DFT results

Calculations on a Mo atom (bonded to 6 F, and to O of the surface) of intact adsorbed MoF6 on F-terminated monoclinic HfO<sub>2</sub>(001) (7.6 bridging F/nm²) (adsorbed at an areal density of 0.95/nm²) with r2SCAN ΔSCF on r2SCAN+rVV10 geometries (remark: not checked against measurements; one of several forms of this termination; the surface is metastable, as it has a lower form; partly dissociated, with a bond stretched by over 18%; at best metastable, as a reacted form is lower; less sure for a transition metal in a compound) yield an initial-state component of the Mo 3d5/2 binding energy shift with respect to Mo coordinated by 6 F atoms in gaseous MoF<sub>6</sub> of -0.14 eV.